Computed values

compound  symmetry  case  functional  remark  result
Fr3IrF6  Fm-3m  neutral Fr vacancy (12-fold site), 40-atom cell, from the pure elements  LDA  doubtful: it includes the strain energy of another functional's geometry  formation energy 2.59 eV
S4 Sn1 Ti1  No. 164  -  PBEsol+DMFT  -  largest lasting magnetic moment of any d shell in the paramagnetic regime 0.032 Bohr magnetons; largest instantaneous d-shell moment m$_{inst}$ 1.389 Bohr magnetons